DFT results

K2Na2MgZn3P4 [Fmm2] was studied in HSE, where its calculated band gap equals 1.59 eV.